Calculated properties

Be-doped AlAs (F-43m, 6.8×10²⁰ cm⁻³, 3.12% of Al sites substituted) (periodic dopants in charge state q = 0, undoped lattice parameters from r2SCAN) was studied in DFT-r2SCAN (remark: not checked against measurements), where its change in Fermi level penetration into the valence band caused by the spin–orbit interaction (undoped host, rigid-band model, matched hole concentration) equals 0.077 eV.

ZnTe (F-43m) with a substitutional sodium concentration of 1.1×10²¹ cm⁻³ (6.25% of the zinc sublattice) (host at its undoped r2SCAN+rVV10 lattice constants, with regularly spaced neutral dopants) was studied in DFT-r2SCAN (remark: not checked against measurements), where its change in Fermi level penetration into the valence band caused by the spin–orbit interaction (undoped host, rigid-band model, matched hole concentration) equals 0.173 eV.